Simulation summary

Sr2VInAl2S8 in P-42m by PBEsol → Hill shear modulus 18.11 GPa, Hill-averaged Young's modulus 46.74 GPa, C11 61.12 GPa, C12 19.53 GPa, C13 18.85 GPa, C33 106.9 GPa
AlY4SiNO8 in P21/c, No. 14 by r2SCAN → Hill shear modulus 69.38 GPa, Hill-averaged Young's modulus 179.6 GPa, Poisson's ratio from the Hill-averaged bulk and shear moduli 0.294, longitudinal wave velocity of the polycrystalline aggregate 7.244 km s⁻¹, aggregate shear-wave velocity VS 3.909 km s⁻¹
Co6IrRu in Pmm2, No. 25 by MACE-MPA-0 (machine-learned potential) → Hill shear modulus 115.9 GPa, Hill-averaged Young's modulus 296.7 GPa, Poisson's ratio from the Hill-averaged bulk and shear moduli 0.280, longitudinal wave velocity of the polycrystalline aggregate 5.808 km s⁻¹, aggregate shear-wave velocity VS 3.212 km s⁻¹, elastic-constant Debye temperature TD 466.1 K
C6H28N6S6Si2 in P-1 by MACE-MPA-0 (machine-learned potential) → Hill shear modulus 5.73 GPa, Hill-averaged Young's modulus 15.42 GPa, Poisson's ratio from the Hill-averaged bulk and shear moduli 0.346, longitudinal wave velocity of the polycrystalline aggregate 4.285 km s⁻¹, aggregate shear-wave velocity VS 2.079 km s⁻¹, elastic-constant Debye temperature TD 309.9 K
NiCs2TeO6 in P-3m1, No. 164, in the Cs2PdTeO6 lattice by PET-OMAD-S (machine-learned potential) → Hill shear modulus 17.67 GPa, Hill-averaged Young's modulus 44.08 GPa, C11 36.96 GPa, C12 15.77 GPa, C13 0.62 GPa, C33 204.5 GPa
Ga7P3As4 in R3m, No. 160 by MACE-MPA-0 (machine-learned potential) → Hill shear modulus 38.79 GPa, Hill-averaged Young's modulus 98.85 GPa, C11 130.7 GPa, C12 47.72 GPa, C13 40.10 GPa, C33 139.1 GPa
bcc caesium by MACE-MPA-0 (machine-learned potential) → Hill shear modulus 1.52 GPa, Hill-averaged Young's modulus 4.49 GPa, C11 31.29 GPa, C12 30.53 GPa, C44 3.45 GPa, Poisson's ratio from the Hill-averaged bulk and shear moduli 0.476; vs measured: shear modulus 0.65 GPa (bcc, 298 K), Young's modulus 1.7 GPa (bcc, 300 K, annealed), C11 2.47 GPa (bcc, single crystal, 78 K), C12 2.06 GPa (cubic, single crystal, 78 K), C44 1.48 GPa (bcc, single crystal, 78 K), Poisson's ratio 0.295
Fe2Ba2CuN3 in C2/c, No. 15 by MACE-MPA-0 (machine-learned potential) → Hill shear modulus 25.21 GPa, Hill-averaged Young's modulus 66.57 GPa, Poisson's ratio from the Hill-averaged bulk and shear moduli 0.320, longitudinal wave velocity of the polycrystalline aggregate 3.996 km s⁻¹, aggregate shear-wave velocity VS 2.056 km s⁻¹, elastic-constant Debye temperature TD 266.0 K
B2AsBi in R3m, No. 160, in the B2AsSb lattice by r2SCAN → Hill shear modulus 97.05 GPa, Hill-averaged Young's modulus 236.2 GPa, C11 275.4 GPa, C12 72.04 GPa, C13 59.78 GPa
Zn5Ag in P4/mmm, No. 123 by PET-OMAD-S (machine-learned potential) → Hill shear modulus 16.85 GPa, Hill-averaged Young's modulus 47.88 GPa, ΔE (vs. P-62m phase) 38.54 meV per atom, Poisson's ratio from the Hill-averaged bulk and shear moduli 0.421, longitudinal wave velocity of the polycrystalline aggregate 3.845 km s⁻¹, aggregate shear-wave velocity VS 1.421 km s⁻¹
Ga2Cu3Ni3 in Pmmm, No. 47 by PBEsol → Hill shear modulus 76.99 GPa, Hill-averaged Young's modulus 202.4 GPa, Poisson's ratio from the Hill-averaged bulk and shear moduli 0.314, longitudinal wave velocity of the polycrystalline aggregate 5.557 km s⁻¹, aggregate shear-wave velocity VS 2.892 km s⁻¹, elastic-constant Debye temperature TD 427.9 K
HgZn2CdSe3Te in Cc, No. 9 by Stillinger-Weber (force field) → Hill shear modulus 26.71 GPa, Hill-averaged Young's modulus 69.75 GPa, highest Γ-point phonon frequency of the simulation cell 304.9 cm-1, relative energy vs. the Cm ordering with 67% heteroatomic pairs 4.536 meV per atom, Poisson's ratio from the Hill-averaged bulk and shear moduli 0.306, longitudinal wave velocity of the polycrystalline aggregate 3.895 km s⁻¹